Computed values

With DFT (r2SCAN), we obtain for EuPd$_{2}$AuP (space group P4/nmm) a shear modulus of 35 GPa and a Young's modulus of 94 GPa.
Calculations on Al$_{6}$C$_{3}$N$_{2}$ (space group R$\bar{3}$m) with DFT-PBE yield a shear modulus of 105 GPa and a Young's modulus of 260 GPa.
With r2SCAN+U, we obtain for β-chromium oxide hydroxide (space group Pmn2$_{1}$) a shear modulus of 115.4 GPa and a Young's modulus of 286 GPa.
Calculations on CsAgFeTe2 (space group I-4m2) with r2SCAN+rVV10 yield a shear modulus of 11 GPa and a Young's modulus of 30 GPa.
Calculations on ZrCo$_{2}$Si$_{2}$ (space group I4/mmm) with DFT (r2SCAN) yield a shear modulus of 125 GPa and a Young's modulus of 310 GPa.
Calculations on AgBiTe2 (space group P3m1) with r2SCAN+rVV10 yield a shear modulus of 12 GPa and a Young's modulus of 33 GPa.
With DFT (r2SCAN), we obtain for YRu3B2 (space group P6/mmm) a shear modulus of 112 GPa and a Young's modulus of 289 GPa.
Calculations on HgTiO3 (space group R3c) with DFT-PBE yield a shear modulus of 44 GPa and a Young's modulus of 118 GPa.
With DFT (r2SCAN), we obtain for NiCoF$_{6}$ (space group R$\bar{3}$) a shear modulus of 47 GPa and a Young's modulus of 108 GPa.
With DFT (r2SCAN), we obtain for CaLa$_{2}$Se$_{4}$ (space group I$\bar{4}$2d) (without spin polarization) a shear modulus of 31 GPa and a Young's modulus of 78 GPa.
With DFT (r2SCAN), we obtain for WNi$_{3}$ (space group P6$_{3}$/mmc) a shear modulus of 104 GPa and a Young's modulus of 275 GPa.
Calculations on GdRhAs (space group Pnma) with DFT (r2SCAN) yield a shear modulus of 62 GPa and a Young's modulus of 161 GPa.
Calculations on HfSnS$_{3}$ (space group Pnma) with DFT (r2SCAN) yield a shear modulus of 17 GPa and a Young's modulus of 40 GPa.
With DFT-PBE, we obtain for Tm4Ag7In5 (space group P-43m) a shear modulus of 22.2 GPa and a Young's modulus of 61 GPa.
Calculations on Pd5Ag2ZnSn2 (space group C2/m) with DFT (r2SCAN) yield a shear modulus of 25 GPa and a Young's modulus of 71 GPa.
Calculations on RbS (space group Cmce) with r2SCAN+rVV10 yield a shear modulus of 6 GPa and a Young's modulus of 15 GPa.
With DFT (r2SCAN), we obtain for CsEuNb2O7 (space group Pmm2) a shear modulus of 42 GPa and a Young's modulus of 106 GPa.
Calculations on strontium metavanadate (space group C2/m) with r2SCAN+rVV10 yield a shear modulus of 35 GPa and a Young's modulus of 85 GPa.
With DFT (r2SCAN), we obtain for cesium hexafluorobismuthate (space group F$\bar{4}$3m) a shear modulus of 1 GPa and a Young's modulus of 2 GPa.
Calculations on tantalum hemicarbide (space group Pnnm) with DFT-PBE yield a shear modulus of 142 GPa and a Young's modulus of 361 GPa.
With DFT (r2SCAN), we obtain for MnV$_{2}$N$_{3}$ (space group P$\bar{6}$2m) (without spin polarization) a shear modulus of 232 GPa and a Young's modulus of 573 GPa.
Experiment gives Ti0.5Nb0.5 (alloy, Im-3m) a Young's modulus of 85 GPa (polycrystal, annealed 800 °C and water quenched). With DFT-PBE, we obtain for TiNb (space group Cmmm) a shear modulus of 35 GPa and a Young's modulus of 96 GPa.
With DFT-PBE, we obtain for OsAl (space group Pm$\bar{3}$m) a shear modulus of 120.7 GPa and a Young's modulus of 309 GPa.
With r2SCAN+rVV10, we obtain for Li2GeO3 (space group Cmc21) a shear modulus of 45 GPa and a Young's modulus of 113 GPa.
Calculations on LiCuBe$_{4}$ (space group P6$_{3}$mc) with DFT (r2SCAN) yield a shear modulus of 113.6 GPa and a Young's modulus of 249 GPa.
Calculations on Pd$_{2}$Ga (space group Pnma) with DFT (r2SCAN) yield a shear modulus of 46 GPa and a Young's modulus of 127 GPa.
With DFT (r2SCAN), we obtain for W$_{2}$ReB$_{2}$ (space group P4/mbm) (without spin polarization) a shear modulus of 171 GPa and a Young's modulus of 443 GPa.
Calculations on AcF3 (space group P63/m) with r2SCAN+rVV10 yield a shear modulus of 17 GPa and a Young's modulus of 46 GPa.
With r2SCAN+rVV10, we obtain for Li$_{2}$HfCl$_{4}$F$_{2}$ (space group I4/mmm) a shear modulus of 17 GPa and a Young's modulus of 42 GPa.
With DFT (r2SCAN), we obtain for FeBe3 (space group I4/mmm) a shear modulus of 145 GPa and a Young's modulus of 317 GPa.
Calculations on KB$_{2}$C (space group I4/mmm) with DFT (r2SCAN) yield a shear modulus of 43 GPa and a Young's modulus of 104 GPa.
Calculations on K$_{2}$NiHgH$_{6}$ (space group Fm$\bar{3}$m) with r2SCAN+rVV10 yield a shear modulus of 17 GPa and a Young's modulus of 42 GPa.